Computed values

HSE06 + spin-orbit coupling predicts that In0.25Al0.5625Ga0.1875N/GaN on GaN(0001) (remark: this method failed a lab check: barrier for holes) has a hole barrier from the first layer into the second of -0.140 eV.

HSE06 + spin-orbit coupling gives Hg0.125Zn0.75Mg0.125S/MgS0.25Se0.75 on GaAs(001) (remark: the hole barrier from the first layer into the second missed its lab check) a hole barrier from the first layer into the second of 0.406 eV.

HSE06 + spin-orbit coupling predicts that In0.3125Al0.6875N/Al0.8125Ga0.1875N on GaN(0001) (remark: this method failed a lab check: barrier for holes) has a hole barrier from the first layer into the second of 0.211 eV.

HSE06 + spin-orbit coupling gives the InAs–In0.875Ga0.125P0.625Sb0.375 heterointerface (substrate: InP(001)) a hole barrier from the first layer into the second of -0.246 eV and a calculated second layer's gap of 0.569 eV.

HSE06 + spin-orbit coupling gives the GaN–InGaN (In fraction 0.1875) heterointerface (substrate: GaN(10−10)) (remark: this method failed a lab check: barrier for holes) a hole barrier from the first layer into the second of -0.167 eV.

HSE06 + spin-orbit coupling predicts that the GaN–InGaN (In fraction 0.1875) heterointerface (substrate: ZnO(0001)) (remark: this method failed a lab check: barrier for holes) has a hole barrier from the first layer into the second of -0.101 eV.

HSE06 + spin-orbit coupling gives the In0.125Al0.1875Ga0.6875N–GaN heterointerface (substrate: GaN(10−10)) (remark: this method failed a lab check: barrier for holes) a hole barrier from the first layer into the second of -0.028 eV.

HSE06 + spin-orbit coupling gives the AlGaN (Al fraction 0.5)–In0.125Al0.125Ga0.75N heterointerface (substrate: GaN(0001)) (remark: this method failed a lab check: barrier for holes) a hole barrier from the first layer into the second of -0.334 eV.

HSE06 + spin-orbit coupling predicts that In0.1875Ga0.8125N/In0.25Al0.5Ga0.25N on In0.1875Ga0.8125N(0001) (remark: this method failed a lab check: barrier for holes) has a hole barrier from the first layer into the second of 0.257 eV.

HSE06 + spin-orbit coupling predicts that the InAlN (In fraction 0.3125)–AlGaN (Al fraction 0.25) heterointerface (substrate: ZnO(0001)) (remark: this method failed a lab check: barrier for holes) has a hole barrier from the first layer into the second of -0.125 eV.

a dielectric-dependent hybrid + spin-orbit coupling gives the KNbO3–BaTiO3 heterointerface (substrate: SrTiO3(001)) (remark: the hole barrier from the first layer into the second missed its lab check) a hole barrier from the first layer into the second of -0.230 eV.

HSE06 + spin-orbit coupling predicts that the GaN–In0.125Al0.6875Ga0.1875N heterointerface (substrate: GaN(0001)) (remark: this method failed a lab check: barrier for holes) has a hole barrier from the first layer into the second of 0.385 eV.

HSE06 + spin-orbit coupling gives In0.125Ga0.875N/GaN on GaN(10−10) (remark: this method failed a lab check: barrier for holes) a hole barrier from the first layer into the second of 0.130 eV.

HSE06 + spin-orbit coupling predicts that In0.1875Ga0.8125N/In0.1875Al0.375Ga0.4375N on GaN(0001) (remark: this method failed a lab check: barrier for holes) has a hole barrier from the first layer into the second of 0.237 eV.

HSE06 + spin-orbit coupling gives the InSb–InAlSb (In fraction 0.75) heterointerface (substrate: InP0.1875Sb0.8125(110)) a hole barrier from the first layer into the second of 0.175 eV and a calculated first layer's gap of 0.156 eV.

HSE06 + spin-orbit coupling predicts that the InAlN (In fraction 0.1875)–InGaN (In fraction 0.1875) heterointerface (substrate: GaN(0001)) (remark: this method failed a lab check: barrier for holes) has a hole barrier from the first layer into the second of -0.555 eV.

HSE06 + spin-orbit coupling gives the AlGaSb (Al fraction 0.8125)–InAsSb (Sb fraction 0.3125) heterointerface (substrate: InAs0.6875Sb0.3125(001)) a hole barrier from the first layer into the second of -0.005 eV and a calculated second layer's gap of 0.073 eV.

HSE06 + spin-orbit coupling predicts that the SiGe (Ge fraction 0.9375)–SiSn (Sn fraction 0.125) heterointerface (substrate: Ge(001)) (remark: the electron barrier from the first layer into the second missed its lab check) has a hole barrier from the first layer into the second of 0.424 eV and a calculated second layer's gap of 0.733 eV.

a dielectric-dependent hybrid + spin-orbit coupling predicts that YLuO3/KNbO3 on KNb0.75Sb0.25O3(001) (remark: the hole barrier from the first layer into the second missed its lab check) has a hole barrier from the first layer into the second of 0.039 eV.

HSE06 + spin-orbit coupling predicts that the InAlN (In fraction 0.375)–AlGaN (Al fraction 0.25) heterointerface (substrate: ZnO(0001)) (remark: this method failed a lab check: barrier for holes) has a hole barrier from the first layer into the second of -0.075 eV.

HSE06 + spin-orbit coupling predicts that the InAlN (In fraction 0.1875)–In0.0625Al0.5Ga0.4375N heterointerface (substrate: GaN(0001)) (remark: this method failed a lab check: barrier for holes) has a hole barrier from the first layer into the second of -0.139 eV.

HSE06 + spin-orbit coupling predicts that the AlGaN (Al fraction 0.75)–InAlN (In fraction 0.1875) heterointerface (substrate: GaN(0001)) (remark: this method failed a lab check: barrier for holes) has a hole barrier from the first layer into the second of -0.010 eV.

HSE06 + spin-orbit coupling gives the AlGaN (Al fraction 0.6875)–InAlN (In fraction 0.1875) heterointerface (substrate: Al0.6875Ga0.3125N(10−10)) (remark: this method failed a lab check: barrier for holes) a hole barrier from the first layer into the second of -0.147 eV.

HSE06 + spin-orbit coupling gives the AlGaN (Al fraction 0.8125)–InAlN (In fraction 0.1875) heterointerface (substrate: GaN(0001)) (remark: this method failed a lab check: barrier for holes) a hole barrier from the first layer into the second of -0.021 eV.

HSE06 + spin-orbit coupling predicts that the SiSn (Sn fraction 0.125)–Si0.34375Ge0.5625Sn0.09375 heterointerface (substrate: Ge(001)) (remark: the electron barrier from the first layer into the second missed its lab check) has a hole barrier from the first layer into the second of -0.290 eV and a calculated first layer's gap of 0.733 eV.

HSE06 + spin-orbit coupling gives the InAlN (In fraction 0.3125)–InGaN (In fraction 0.0625) heterointerface (substrate: GaN(10−10)) (remark: this method failed a lab check: barrier for holes) a hole barrier from the first layer into the second of -0.266 eV.

HSE06 + spin-orbit coupling predicts that the InGaN (In fraction 0.1875)–AlGaN (Al fraction 0.0625) heterointerface (substrate: GaN(0001)) (remark: this method failed a lab check: barrier for holes) has a hole barrier from the first layer into the second of 0.255 eV.